Relaxed structures from a DFT study of interstitial O near the interface of amorphous ZrO2 on amorphous Al2O3

They can include metastable forms and reference structures, such as a clean host or a free molecule. Learned potentials proposed many of the starting structures, and made any amorphous part.

A periodic cell (Al52O159Zr40, charge +1, net moment 1 μB), relaxed in r2SCAN:
251
Lattice="11 0 0 0 11 0 0 0 23.5601" pbc="T T T"
O 0.71 4.51 0.103
Zr 0.009 6.538 0.178
Zr 1.121 9.479 0.298
Zr 4.615 2.243 0.426
O 2.321 0.145 0.484
O 9.608 3.078 0.506
O 3.84 5.359 0.484
O 6.949 7.182 0.524
Zr 8.099 1.783 0.781
O 9.86 8.144 1.009
Zr 7.917 8.872 1.039
Zr 4.412 9.995 1.02
O 1.357 7.637 1.445
O 4.311 7.733 1.423
O 8.507 10.906 1.363
O 0.853 1.916 1.624
O 7.447 4.933 1.572
O 6.209 9.78 1.791
Zr 5.391 5.74 1.899
O 4.282 1.034 1.989
O 4.993 3.631 2.03
Zr 10.994 3.768 2.138
O 10.185 5.731 2.083
O 0.574 9.959 2.241
O 6.91 1.603 2.518
O 3.168 9.807 2.631
Zr 2.028 0.588 2.748
Zr 10.636 8.172 2.918
O 1.652 4.288 3.01
O 8.455 8.965 3.101
Zr 2.953 7.854 3.218
Zr 8.353 5.328 3.353
O 3.926 6.081 3.36
O 6.679 6.655 3.361
Zr 7.37 10.786 3.402
Zr 5.177 2.328 3.595
O 9.529 3.556 3.6
O 1.192 7.02 3.939
O 3.29 1.571 4.126
O 9.047 0.645 4.226
O 6.984 3.884 4.197
O 9.439 6.968 4.308
O 0.984 0.711 4.486
O 6.09 9.579 4.494
Zr 2.678 4.872 4.577
O 4.44 3.882 4.733
O 10.991 9.032 4.815
Zr 7.484 7.935 4.862
Zr 8.388 2.453 5.021
O 6.523 1.401 5.073
O 3.448 8.389 5.076
O 1.71 3.342 5.601
Zr 10.398 10.793 5.552
O 7.579 5.973 5.694
Zr 0.092 7.133 5.756
O 8.578 9.49 5.759
Zr 5.982 4.622 5.943
Zr 2.355 1.384 5.98
O 1.675 5.884 6.132
Zr 4.777 9.389 6.163
O 4.193 0.366 6.319
O 10.05 1.92 6.292
O 4.25 6.063 6.34
O 10.216 5.383 6.444
O 6.459 8.241 6.63
O 7.795 3.513 6.676
O 1.355 10.817 6.804
O 5.071 3.107 7.109
Zr 0.726 4.12 7.225
O 3.687 5.081 7.296
O 0.955 8.038 7.4
Zr 5.796 1.287 7.501
O 7.807 0.724 7.637
Zr 8.479 5.324 7.6
O 9.981 10.418 7.62
Zr 7.873 9.468 7.673
Zr 2.73 6.913 7.793
O 1.631 2.33 7.913
O 8.909 7.495 7.939
O 6.394 5.302 7.954
O 3.66 8.748 7.972
O 5.851 10.223 8.014
Zr 9.546 1.561 8.263
O 10.003 3.706 8.424
Zr 0.794 9.852 8.457
O 1.371 5.464 8.611
O 4.018 0.959 8.946
Zr 5.027 4.208 8.941
O 6.167 2.426 9.246
O 0.061 0.737 9.531
O 8.59 5.551 9.647
O 3.979 6.169 9.571
Zr 4.333 9.979 9.568
O 8.514 9.483 9.668
Zr 2.233 1.738 9.802
O 3.18 3.676 9.753
O 2.209 10.418 9.898
O 2.008 7.501 10.031
Zr 9.411 7.457 9.988
O 8.957 2.134 10.14
O 0.107 8.647 10.099
O 5.88 8.477 10.19
Zr 2.061 5.305 10.506
Zr 9.614 4.03 10.631
O 0.834 3.657 10.661
O 5.752 10.941 10.824
O 5.569 4.13 11.04
Zr 5.579 1.921 11.106
O 10.674 6.036 11.111
Zr 4.708 7.172 11.177
Zr 7.302 9.686 11.266
O 3.663 8.914 11.397
Zr 10.177 0.852 11.476
O 3.658 1.689 11.471
Zr 1.552 8.983 11.644
O 8.455 7.879 11.674
O 1.268 1.412 11.809
O 8.199 0.403 11.992
O 3.159 6.075 12.146
O 8.284 4.42 12.181
O 10.179 2.723 12.3
Al 6.567 4.737 12.309
O 6.282 6.501 12.278
O 10.938 10.098 12.318
Al 0.886 3.155 12.401
Al 2.733 1.236 12.937
O 6.45 2.187 12.934
Al 10.777 6.272 12.884
O 1.106 7.488 13.043
O 0.724 4.795 13.205
Al 7.595 7.357 13.196
O 6.95 9.099 13.221
O 2.125 10.452 13.396
Al 8.111 1.388 13.545
O 2.239 2.914 13.563
O 9.13 6.31 13.714
O 4.252 0.646 13.807
Al 2.732 6.634 13.816
O 9.812 0.748 13.881
O 6.635 4.61 14.081
O 3.561 8.211 14.149
Al 0.314 10.688 14.079
Al 8.422 4.565 14.187
Al 5.604 1.573 14.393
Al 3.595 10.028 14.448
O 8.651 2.835 14.5
O 4.383 5.874 14.607
O 7.006 0.511 14.721
Al 1.536 4.103 14.851
O 6.781 7.295 14.937
Al 6.848 9.746 14.868
O 0.87 1.207 15.062
Al 10.232 2.132 15.104
Al 4.918 7.538 15.182
Al 5.389 4.629 15.309
O 1.952 5.851 15.259
O 10.82 9.647 15.41
O 10.834 3.853 15.484
O 5.183 9.505 15.458
O 5.19 2.826 15.575
O 8.222 9.193 15.831
O 8.43 5.218 15.985
O 3.064 10.816 15.956
Al 8.2 7.322 16.106
Al 2.181 1.349 16.231
O 2.378 3.203 16.178
O 9.972 7.092 16.394
O 9.663 1.229 16.517
Al 9.324 10.43 16.549
Al 10.236 5.198 16.624
Al 0.049 8.46 16.698
O 4.305 7.339 16.835
Al 2.256 6.264 17.003
O 5.833 4.9 17.058
Al 4.328 10.313 17.191
Al 5.487 2.407 17.342
O 1.623 7.933 17.344
O 5.294 0.73 17.488
O 7.232 2.858 17.541
Al 7.622 4.67 17.511
O 0.701 5.528 17.558
Al 8.51 1.673 17.742
O 7.345 7.156 17.674
O 10.331 9.692 17.826
O 8.005 10.996 17.782
O 2.442 1.547 17.939
Al 2.502 3.391 17.971
Al 5.598 7.615 17.986
O 9.56 4.373 18.111
O 3.162 5.182 18.088
O 5.511 9.335 18.193
O 2.955 10.08 18.398
O 4.366 3.158 18.573
Al 4.87 4.972 18.625
Al 2.111 8.668 18.882
Al 6.858 10.257 18.858
O 1.124 3.557 19.133
Al 0.112 5.065 19.234
O 9.133 2.046 19.318
O 7.592 5.125 19.257
O 5.291 6.577 19.342
Al 2.638 0.516 19.447
Al 8.011 6.971 19.436
Al 10.657 10.373 19.431
O 9.741 6.85 19.648
O 0.814 0.633 19.739
O 7.654 8.864 19.65
Al 8.782 3.829 19.767
O 0.662 8.988 19.854
O 1.09 6.227 20.234
O 3.023 7.914 20.165
O 6.663 0.425 20.252
Al 0.932 2.312 20.374
O 5.3 4.419 20.424
O 2.691 2.01 20.472
Al 3.924 3.215 20.58
Al 10.987 7.56 20.622
O 9.407 10.764 20.58
Al 8.232 1.263 20.692
O 10.216 4.232 20.736
O 3.704 10.65 20.76
O 7.785 3.015 21.014
Al 2.671 6.311 21.016
Al 5.749 6.06 21.113
O 7.266 6.982 21.145
Al 7.216 8.718 21.349
Al 3.944 8.906 21.34
Al 5.245 0.298 21.433
O 2.944 4.539 21.352
O 5.015 2.217 21.588
O 5.632 9.378 21.66
Al 6.339 3.446 21.815
O 4.366 6.942 21.881
O 0.403 2.403 22.084
O 0.071 8.08 22.329
Al 9.457 10.611 22.337
O 8.408 1.009 22.468
Al 10.312 3.851 22.54
O 6.4 5.058 22.523
O 8.324 9.28 22.591
O 2.008 6.402 22.743
O 9.381 5.5 22.932
O 3.134 8.886 23.029
O 0.015 10.945 23.043
Al 2.485 4.548 23.123
O 5.101 0.349 23.224
Al 1.255 1.531 23.448
O 2.74 2.776 23.43
O 6.543 2.716 23.485
Al 7.713 5.69 23.504
Al 3.519 7.082 23.501

A periodic cell (Al52O159Zr40), relaxed in r2SCAN:
251
Lattice="11 0 0 0 11 0 0 0 23.5601" pbc="T T T"
O 0.721 4.511 0.12
Zr 0.031 6.548 0.201
Zr 4.621 2.231 0.421
Zr 1.137 9.482 0.353
O 2.317 0.16 0.471
O 9.609 3.08 0.517
O 3.847 5.35 0.486
O 6.995 7.199 0.518
Zr 8.114 1.766 0.808
O 9.938 8.194 1.023
Zr 7.957 8.887 1.05
Zr 4.465 9.978 1.001
O 4.341 7.712 1.43
O 8.558 10.897 1.361
O 1.44 7.613 1.484
O 0.865 1.933 1.633
O 7.449 4.943 1.587
O 6.252 9.786 1.801
Zr 5.387 5.727 1.907
O 4.303 1.008 1.971
O 4.998 3.607 2.023
O 10.209 5.778 2.106
Zr 0.008 3.789 2.165
O 0.585 9.944 2.292
O 6.926 1.554 2.546
O 3.144 9.779 2.509
Zr 2.038 0.586 2.738
Zr 10.624 8.147 2.974
O 1.639 4.307 3.064
O 8.463 8.938 3.106
Zr 2.942 7.868 3.223
O 3.922 6.072 3.349
Zr 8.331 5.325 3.389
O 6.657 6.665 3.372
Zr 7.405 10.751 3.491
Zr 5.193 2.293 3.586
O 9.533 3.587 3.61
O 1.206 7.097 3.997
O 3.306 1.522 4.108
O 9.084 0.725 4.16
O 6.976 3.887 4.199
O 9.414 6.96 4.345
O 0.984 0.731 4.464
O 5.992 9.507 4.469
Zr 2.733 4.875 4.619
O 4.455 3.818 4.719
Zr 7.458 7.916 4.875
O 10.878 9.015 4.886
Zr 8.37 2.481 5.025
O 3.022 9.123 4.984
O 6.533 1.37 5.095
O 3.553 7.814 5.458
Zr 10.396 10.843 5.521
O 1.782 3.336 5.636
O 8.419 9.685 5.632
O 7.554 5.957 5.689
Zr 0.07 7.132 5.853
Zr 2.365 1.373 5.982
Zr 5.899 4.674 5.994
O 1.667 5.835 6.127
Zr 4.807 9.455 6.212
O 4.206 0.446 6.33
O 10.033 1.947 6.286
O 10.222 5.321 6.395
O 4.193 5.75 6.521
O 7.733 3.47 6.706
O 6.496 8.25 6.658
O 1.305 10.865 6.792
O 4.921 3.206 7.204
Zr 0.742 4.118 7.229
O 1.068 8.037 7.386
Zr 5.796 1.377 7.502
Zr 8.493 5.315 7.581
Zr 2.92 6.871 7.642
Zr 7.877 9.55 7.616
O 9.949 10.407 7.565
O 7.805 0.755 7.678
O 9.066 7.496 7.797
O 1.601 2.331 7.929
O 5.843 10.287 7.925
O 6.448 5.29 7.985
O 3.713 8.759 7.98
Zr 9.55 1.59 8.269
O 10.01 3.736 8.424
Zr 0.766 9.831 8.441
O 1.569 5.453 8.532
O 4.018 0.995 8.915
Zr 5.095 4.22 9.024
O 6.2 2.425 9.258
O 4.11 6.074 9.43
O 0.013 0.721 9.52
O 8.614 5.591 9.607
O 8.452 9.442 9.602
Zr 4.313 10.04 9.568
Zr 2.257 1.769 9.794
O 3.224 3.647 9.779
O 2.199 10.424 9.835
Zr 9.442 7.497 9.939
O 0.081 8.703 10.045
O 8.951 2.175 10.134
O 5.804 8.506 10.165
O 2.3 7.418 10.315
Zr 2.127 5.349 10.494
O 0.827 3.721 10.649
Zr 9.616 4.065 10.631
O 5.819 10.975 10.708
Zr 5.623 1.916 11.141
O 5.6 4.074 11.075
O 10.662 6.083 11.102
Zr 4.498 7.274 11.095
Zr 7.281 9.662 11.23
Zr 10.181 0.848 11.465
O 3.701 1.621 11.472
O 3.696 9.126 11.478
O 8.428 7.87 11.622
Zr 1.572 8.957 11.582
O 1.286 1.437 11.768
O 8.203 0.386 11.972
O 8.256 4.471 12.164
O 3.258 5.912 12.21
O 6.174 6.575 12.233
O 10.18 2.729 12.283
Al 6.532 4.843 12.295
O 10.939 10.102 12.306
Al 0.886 3.178 12.375
Al 2.735 1.227 12.927
Al 10.784 6.293 12.876
O 6.466 2.14 12.97
O 1.149 7.466 13.04
Al 7.55 7.369 13.144
O 0.685 4.791 13.221
O 6.963 9.121 13.205
O 2.113 10.469 13.408
Al 8.115 1.365 13.545
O 2.226 2.908 13.55
O 9.115 6.339 13.703
O 4.249 0.645 13.834
Al 2.755 6.593 13.811
O 9.815 0.746 13.879
O 6.626 4.634 14.061
Al 8.415 4.572 14.147
O 3.566 8.191 14.146
Al 0.317 10.678 14.062
Al 5.617 1.541 14.424
Al 3.583 10.016 14.435
O 8.656 2.841 14.478
O 7.027 0.487 14.749
O 4.383 5.865 14.669
Al 1.53 4.088 14.844
O 6.775 7.316 14.922
Al 6.856 9.717 14.867
O 0.864 1.201 15.071
Al 10.232 2.129 15.096
Al 4.915 7.534 15.188
Al 5.404 4.62 15.315
O 1.95 5.831 15.26
O 10.819 9.645 15.406
O 10.84 3.836 15.505
O 5.184 9.502 15.46
O 5.216 2.822 15.584
O 8.231 9.179 15.839
O 8.431 5.216 15.973
O 3.057 10.79 15.96
Al 8.211 7.305 16.079
Al 2.184 1.332 16.227
O 2.389 3.189 16.173
O 9.984 7.082 16.39
O 9.657 1.227 16.511
Al 9.331 10.425 16.541
Al 10.244 5.189 16.618
Al 0.056 8.456 16.691
O 4.312 7.357 16.852
Al 2.257 6.252 16.996
O 5.847 4.894 17.067
Al 4.341 10.295 17.177
Al 5.497 2.404 17.348
O 1.626 7.922 17.343
O 5.287 0.728 17.472
Al 7.635 4.669 17.511
O 7.242 2.853 17.556
O 0.706 5.519 17.564
Al 8.519 1.667 17.748
O 7.362 7.147 17.667
O 10.343 9.691 17.824
O 8.019 10.99 17.792
O 2.445 1.539 17.938
Al 2.505 3.382 17.966
Al 5.617 7.614 17.987
O 9.562 4.37 18.11
O 3.17 5.175 18.084
O 5.534 9.335 18.198
O 2.971 10.068 18.401
O 4.374 3.154 18.58
Al 4.878 4.971 18.627
Al 2.123 8.656 18.88
Al 6.883 10.243 18.867
O 1.129 3.55 19.138
Al 0.118 5.064 19.239
O 9.148 2.042 19.323
O 7.603 5.122 19.261
O 5.305 6.575 19.344
Al 2.652 0.507 19.444
Al 8.027 6.962 19.434
Al 10.669 10.365 19.432
O 0.828 0.623 19.744
O 9.757 6.841 19.654
O 7.676 8.852 19.659
Al 8.79 3.824 19.77
O 0.673 8.978 19.853
O 1.105 6.22 20.237
O 3.033 7.908 20.17
O 6.681 0.418 20.254
Al 0.947 2.302 20.377
O 5.31 4.418 20.431
O 2.705 2.002 20.472
Al 3.937 3.212 20.579
Al 0.003 7.552 20.632
O 9.426 10.763 20.588
Al 8.25 1.259 20.701
O 10.216 4.237 20.745
O 3.722 10.644 20.758
O 7.791 3.009 21.015
Al 2.684 6.306 21.022
Al 5.763 6.054 21.119
O 7.281 6.971 21.145
Al 3.954 8.9 21.346
Al 5.261 0.293 21.425
O 2.953 4.532 21.353
Al 7.235 8.704 21.359
O 5.029 2.215 21.587
O 5.648 9.365 21.66
Al 6.354 3.439 21.83
O 4.376 6.932 21.888
O 0.407 2.406 22.086
O 0.091 8.069 22.337
Al 9.475 10.61 22.349
O 8.424 1.008 22.477
O 6.42 5.054 22.533
Al 10.32 3.855 22.555
O 8.348 9.273 22.59
O 2.018 6.394 22.747
O 9.403 5.509 22.953
O 3.152 8.879 23.035
Al 2.493 4.543 23.125
O 0.028 10.936 23.061
O 5.125 0.344 23.209
O 2.747 2.775 23.428
Al 1.253 1.535 23.453
O 6.557 2.701 23.496
Al 7.73 5.692 23.52
Al 3.522 7.078 23.516

A periodic cell (Al52O159Zr40), relaxed in r2SCAN:
251
Lattice="11 0 0 0 11 0 0 0 23.5601" pbc="T T T"
O 0.748 4.498 0.105
Zr 0.051 6.528 0.181
Zr 1.145 9.467 0.306
Zr 4.64 2.222 0.41
O 2.341 0.135 0.463
O 9.636 3.067 0.505
O 3.881 5.34 0.473
O 6.996 7.167 0.49
Zr 8.133 1.776 0.788
O 9.915 8.145 1.005
Zr 7.962 8.84 1.028
Zr 4.446 9.972 1.002
O 8.543 10.883 1.337
O 4.362 7.714 1.407
O 1.402 7.62 1.458
O 0.885 1.913 1.615
O 7.496 4.92 1.564
O 6.248 9.745 1.772
Zr 5.439 5.7 1.896
O 4.318 0.997 1.962
O 5.039 3.589 1.992
O 10.246 5.75 2.087
Zr 0.072 3.774 2.163
O 0.59 9.947 2.234
O 6.961 1.567 2.54
O 3.177 9.782 2.579
Zr 2.024 0.558 2.74
Zr 10.677 8.127 2.932
O 1.698 4.292 3.054
O 8.494 8.935 3.092
Zr 3.005 7.837 3.206
O 3.988 6.067 3.341
O 6.74 6.662 3.33
Zr 8.409 5.335 3.36
Zr 7.41 10.732 3.375
Zr 5.176 2.255 3.57
O 9.599 3.558 3.601
O 1.271 6.977 3.971
O 3.287 1.505 4.107
O 7.071 3.888 4.149
O 9.038 0.621 4.237
O 9.505 6.965 4.32
O 0.959 0.728 4.459
O 6.121 9.607 4.507
O 4.493 3.804 4.634
Zr 2.773 4.901 4.638
O 0.045 9.02 4.802
Zr 7.513 7.912 4.885
Zr 8.429 2.445 4.999
O 3.464 8.455 5.033
O 6.468 1.505 5.143
Zr 10.407 10.773 5.561
O 1.819 3.38 5.651
O 7.647 5.951 5.652
Zr 0.197 7.132 5.78
O 8.611 9.462 5.751
Zr 6.058 4.54 5.882
Zr 2.328 1.374 5.969
O 4.426 5.907 5.99
Zr 4.773 9.401 6.18
O 4.152 0.384 6.319
O 10.079 1.915 6.269
O 1.812 5.911 6.258
O 10.307 5.388 6.419
O 6.464 8.254 6.636
O 7.865 3.461 6.67
O 1.298 10.824 6.784
O 4.916 3.24 7.116
Zr 0.78 4.147 7.269
O 4.129 5.836 7.396
Zr 5.742 1.365 7.463
O 0.909 8.1 7.454
O 7.76 0.763 7.595
Zr 8.55 5.352 7.594
O 9.912 10.485 7.622
Zr 7.844 9.525 7.661
O 1.622 2.327 7.92
O 6.542 5.245 7.909
O 8.931 7.501 7.929
O 3.64 8.828 7.999
O 5.828 10.288 7.982
Zr 2.621 7.053 8.089
Zr 9.47 1.635 8.233
O 10.026 3.75 8.419
Zr 0.695 9.944 8.507
O 1.397 5.431 8.704
O 4.008 1.017 8.944
Zr 5.076 4.325 8.917
O 6.152 2.478 9.18
O 10.998 0.803 9.518
O 8.607 5.575 9.643
O 8.43 9.49 9.64
Zr 4.303 10.068 9.59
O 4.094 6.044 9.702
Zr 2.215 1.789 9.819
O 3.23 3.644 9.777
O 2.167 10.474 9.88
Zr 9.411 7.502 9.989
O 8.911 2.2 10.128
O 0.036 8.757 10.08
O 2.217 7.419 10.185
O 5.78 8.53 10.212
Zr 9.611 4.074 10.639
Zr 2.162 5.277 10.596
O 0.845 3.673 10.692
O 5.789 0.016 10.759
O 5.623 4.12 11.027
Zr 5.54 1.991 11.055
O 10.631 6.09 11.142
Zr 4.543 7.292 11.223
Zr 7.252 9.701 11.257
Zr 10.152 0.858 11.463
O 3.639 1.653 11.486
O 3.627 9.109 11.49
Zr 1.516 8.971 11.604
O 8.399 7.898 11.659
O 1.235 1.417 11.821
O 8.202 0.392 11.99
O 8.269 4.489 12.193
O 10.139 2.729 12.296
Al 6.543 4.826 12.288
O 3.19 5.996 12.27
O 6.185 6.57 12.279
O 10.912 10.109 12.323
Al 0.846 3.156 12.418
Al 2.701 1.225 12.944
O 6.429 2.158 12.905
Al 10.755 6.299 12.904
O 1.109 7.491 13.066
O 0.666 4.794 13.231
Al 7.542 7.389 13.182
O 6.91 9.13 13.227
O 2.087 10.461 13.422
Al 8.092 1.396 13.531
O 2.213 2.921 13.563
O 9.096 6.362 13.737
O 4.216 0.654 13.837
O 9.79 0.757 13.895
Al 2.711 6.64 13.867
O 6.605 4.631 14.06
Al 0.294 10.692 14.071
Al 8.395 4.584 14.162
O 3.558 8.211 14.171
Al 5.589 1.576 14.371
Al 3.564 10.031 14.448
O 8.63 2.853 14.491
O 6.994 0.526 14.728
O 4.357 5.88 14.691
Al 1.517 4.095 14.857
O 6.758 7.307 14.942
Al 6.834 9.762 14.877
O 0.852 1.213 15.07
Al 10.209 2.136 15.104
Al 4.91 7.544 15.21
Al 5.386 4.629 15.315
O 1.917 5.844 15.283
O 10.806 9.651 15.413
O 10.825 3.841 15.51
O 5.173 9.518 15.481
O 5.196 2.829 15.57
O 8.215 9.193 15.825
O 8.42 5.219 15.981
O 3.04 10.796 15.971
Al 8.2 7.313 16.082
Al 2.17 1.338 16.23
O 2.377 3.198 16.181
O 9.972 7.088 16.398
O 9.652 1.228 16.517
Al 9.325 10.427 16.538
Al 10.23 5.192 16.627
Al 0.045 8.46 16.696
O 4.305 7.369 16.87
Al 2.236 6.252 17.018
O 5.838 4.895 17.065
Al 4.338 10.296 17.178
Al 5.486 2.401 17.332
O 1.617 7.926 17.345
O 5.276 0.73 17.485
Al 7.624 4.662 17.511
O 7.229 2.85 17.551
O 0.688 5.523 17.578
Al 8.506 1.664 17.744
O 7.359 7.153 17.671
O 10.329 9.692 17.826
O 8.004 10.988 17.779
O 2.436 1.54 17.939
Al 2.502 3.381 17.971
Al 5.616 7.617 17.998
O 9.553 4.356 18.107
O 3.16 5.179 18.093
O 5.529 9.337 18.211
O 2.97 10.066 18.401
O 4.365 3.154 18.57
Al 4.871 4.969 18.622
Al 2.125 8.656 18.878
Al 6.884 10.239 18.867
O 1.128 3.549 19.138
Al 0.112 5.06 19.249
O 9.151 2.029 19.313
O 7.604 5.119 19.259
O 5.306 6.567 19.344
Al 2.655 0.504 19.442
Al 8.036 6.958 19.427
Al 10.67 10.363 19.429
O 9.766 6.825 19.648
O 7.69 8.849 19.65
O 0.831 0.616 19.744
Al 8.791 3.813 19.761
O 0.672 8.973 19.846
O 1.106 6.21 20.248
O 3.034 7.902 20.163
O 6.687 0.411 20.253
Al 0.95 2.297 20.371
O 5.317 4.405 20.419
O 2.708 1.997 20.466
Al 3.942 3.203 20.571
Al 0.008 7.547 20.625
O 9.426 10.753 20.582
Al 8.256 1.25 20.692
O 10.219 4.217 20.739
O 3.723 10.639 20.757
O 7.791 2.996 20.995
Al 2.694 6.299 21.016
Al 5.779 6.042 21.105
O 7.292 6.967 21.134
O 2.964 4.526 21.346
Al 7.243 8.699 21.347
Al 3.964 8.893 21.332
Al 5.267 0.282 21.423
O 5.031 2.203 21.58
O 5.656 9.357 21.64
Al 6.358 3.427 21.811
O 4.394 6.924 21.87
O 0.426 2.395 22.08
O 0.106 8.067 22.327
Al 9.479 10.605 22.343
O 8.441 1.008 22.466
Al 10.341 3.839 22.548
O 6.438 5.039 22.513
O 8.354 9.264 22.581
O 2.044 6.39 22.747
O 9.423 5.493 22.931
O 3.166 8.868 23.022
O 0.041 10.933 23.038
Al 2.519 4.534 23.12
O 5.138 0.326 23.207
Al 1.279 1.52 23.44
O 2.766 2.763 23.418
O 6.576 2.688 23.472
Al 7.753 5.666 23.498
Al 3.562 7.064 23.497
